transition-state theory on HSE06-D3(BJ)//r2SCAN+rVV10 run on O-WCl4*-bearing amorphous SiO2 surface with 4.1 OH per nm², made by O-H* + WCl5 → O-WCl4* + HCl, reaction WCl4* + H2 → WHCl3* + HCl, 10 Pa gas pressure, 1.45 nm² cell (remark: not checked against measurements; one patch of a glass that a learned potential made; the precursor's own reaction is doubtful; the slab has a lower form) finished: E_a,des of the gaseous product at 250 °C (Arrhenius) = 0.36 eV, 250 °C desorption rate constant of the gaseous product, as log10(k/s⁻¹) = 11.8
transition-state theory on rev-vdW-DF2//r2SCAN+rVV10 run on β-Si3N4(0001) with 6.0 OH and 6.0 NH per nm², carrying the product of O-H* + Ru(EtCp)(dmpd) → O-Ru(EtCp)* + Hdmpd, reaction Ru(EtCp)* + H2 → RuH* + EtCpH, 10 Pa gas pressure, 1.50 nm² cell (remark: not checked against measurements; a lower path may exist; includes a rearrangement of the surface; the reference surface relaxed to a lower form; the slab has a lower form; with estimated vibrations) finished: log10(k/s⁻¹) from the adsorbed state at 250 °C = -1.4
r2SCAN+rVV10 run on clean W(110) surface, (cyclopentadienyl)tris(dimethylamido)hafnium adsorbed on a full inhibitor layer of ethanethiol (bound by EtSH → C2H5S* + ½ H2; 6.1 per nm²), supercell area of 1.48 nm² finished: interatomic distance of the closest molecule–inhibitor hydrogen–hydrogen pair = 2.18 Å, h(Hf) of the precursor above the uppermost heavy atom of the unperturbed layer = 4.0 Å
optB88-vdW//r2SCAN+rVV10 run on aminated monoclinic HfO2(001) with 3.8 × 10¹⁴ cm⁻² bridging NH2 and 3.8 × 10¹⁴ cm⁻² bridging OH, reaction [C6H6N]* + HfCl4 → Cl* + [C6H6N]HfCl3 at a full inhibitor layer of aniline (bound by aniline + NH2* → C6H6N* + NH3; 3.8 per nm²), supercell area of 1.06 nm² (remark: not checked against measurements; in the adsorbed product the ligand only bridges to the surface; the slab has a lower form) finished: reaction energy with the products still adsorbed, referenced to the separated reactants = -0.29 eV
rev-vdW-DF2//r2SCAN+rVV10 run on Mo(110) with a (2×1) array of threefold-coordinated O adatoms at a coverage of 0.5 ML, reaction MoCl5 → MoCl4* + Cl* at a full inhibitor layer of butanethiol (bound by BuSH → C4H9S* + ½ H2; 5.0 per nm²), less one molecule per cell,, supercell area of 1.82 nm² (remark: not checked against measurements; an unconfirmed saddle; the adsorbed precursor is ionized, so this holds only at about one per cell; the reference layer relaxed to a lower form) finished: E_a from the adsorbed state = 0.29 eV
transition-state theory on ωB97M-V//r2SCAN+rVV10 run on Si0.5Ge0.5(100)-(2×1):H (1 H per dimer atom), reaction Si-H* + B2H6 → Si-B2H5* + H2, 10 Pa gas pressure, 1.22 nm² cell (remark: r2SCAN+rVV10 missed its lab check on sticking probabilities; an approximate top, which may be no true saddle; one random arrangement of the alloy; with estimated vibrations) finished: log10 of the net rate per site in s⁻¹ at 150 °C, for this reaction in the absence of competing ones = -17.9, log10 of the net rate per site in s⁻¹ at 250 °C, for this reaction in the absence of competing ones = -14.1, log10 of the net rate per site in s⁻¹ at 350 °C, for this reaction in the absence of competing ones = -11.4, log10 of the net rate per site in s⁻¹ at 450 °C, for this reaction in the absence of competing ones = -9.5
optB88-vdW//r2SCAN+rVV10 run on clean (100) surface of TiN, tricarbonyl(1,3-cyclohexadiene)ruthenium adsorbed on a full inhibitor layer of ethanol (bound by EtOH → C2H5O* + ½ H2; 6.7 per nm²), less one molecule per cell,, supercell area of 1.78 nm² (remark: not checked against measurements) finished: ΔE_ads for the molecularly adsorbed state (negative = stable) = -0.86 eV
optB88-vdW//r2SCAN+rVV10 run on clean Ru(0001) surface, reaction Co(CO)3(NO) → Co(CO)3* + NO* at a full inhibitor layer of (dimethylamino)trimethylsilane (bound by SiMe3(NMe2) → SiC5H14N* + ½ H2; 1.9 per nm²), supercell area of 1.57 nm² (remark: not checked against measurements; the inhibitors move aside, over an unknown barrier) finished: reaction energy with the products still adsorbed, referenced to the separated reactants = -3.11 eV